Calculated properties

formula  space group  theory  calculated minimum direct energy gap less the fundamental gap with the dielectric-dependent range-separated hybrid DD-RSH-CAM [eV]
monoclinic LiGe2Br5  C2/m  DD-RSH-CAM with spin-orbit coupling  0.14
trigonal ZnTiN2  P3m1  DD-RSH-CAM with spin-orbit coupling  0.42
LiVO3  P21  DD-RSH-CAM  0.06
rhombohedral AgPbZrVO6  R3m  DD-RSH-CAM with spin-orbit coupling  0.37
trigonal Ge(SeO3)2  P-3  DD-RSH-CAM with spin-orbit coupling  0.15
tetragonal Hg2SnSe4  I-4  DD-RSH-CAM with spin-orbit coupling  0.00
tetragonal Li2SrPbV2O8  P-4  DD-RSH-CAM with spin-orbit coupling  0.00
monoclinic RbGaTe2  C2/c  DD-RSH-CAM with spin-orbit coupling  0.46
orthorhombic TaO2Br  Cmcm  DD-RSH-CAM with spin-orbit coupling  0.02
BaMg(TeO3)2  Pnma  DD-RSH-CAM with spin-orbit coupling  0.04
normal spinel MgAl2O4  -  DD-RSH-CAM  0.00
LiCdBSe3  Cc  DD-RSH-CAM with spin-orbit coupling  0.11
orthorhombic CaPdO3  Cmcm  DD-RSH-CAM with spin-orbit coupling  0.01
orthorhombic SiC  Pnnm  DD-RSH-CAM  0.46
rhombohedral Al5BiSb4  R3m  DD-RSH-CAM with spin-orbit coupling  0.28
AgBe2AlTe4  I-4  DD-RSH-CAM with spin-orbit coupling  0.03